Computed values

Crystal  Space group  Case  Functional  Remark  Result
rutile O2Ti  -  substitutional F impurity at the O site (FO), charge 0, spin 1/2, about Cs symmetry, nucleus: Ti with 6 O at 1.91 to 2.03 Å, 3.54 Å from the atom with the most spin  PBEsol on HSE06 geometries  hardly checked against measurements for such a metal; much of the isotropic part may be the PAW potential's error; the orbital term is left out, and may be large  isotropic part of the ⁴⁷Ti hyperfine tensor -1.41 MHz
tetragonal SrTiO3  I4/mcm  vacancy of O next to a vacancy of Sr, charge +1, spin 1/2, on the O site with 4 Sr and 2 Ti at a mean 2.49 Å, about C1 symmetry, nucleus: Ti with 5 O at 1.76 to 1.93 Å, 1.93 Å from the atom with the most spin  DD-PBE0 on HSE06 geometries  this charge is never the stable one; some of the distortion may be the host's own  isotropic part of the ⁴⁷Ti hyperfine tensor 5.24 MHz; A_dip(⁴⁷Ti) (A∥ = A_iso + 2A_dip) -0.08 MHz; quadrupole coupling constant eQV_zz/h for titanium-47 54.1 MHz; spin density integrated over the atom's Voronoi cell -0.039 electrons